Calculated properties

At the ωB97M-V/C-PCM//B3LYP-D4 level, neutral Sc–O bond hydrolysis in ScF2(H2O)–OSc(OH)2(H2O) (Sc2O3 cluster model) in water (extra explicit H2O: 3, medium: pure water, reaction: hydrolysis) (remark: this method missed its lab check; includes the metal's uptake of water; the metal may hold too few waters; forms with a further bridge, which can be much lower, were left out) shows a Gibbs free energy of the reactant complex relative to the separated reactants at 25 °C of -125.7 kJ/mol, an activation free energy ΔG‡ for breaking the Sc-O bond at 25 °C (referenced to infinitely separated reactants) of -74.7 kJ/mol and a Gibbs free energy of the product complex relative to the separated reactants at 25 °C of -96.5 kJ/mol.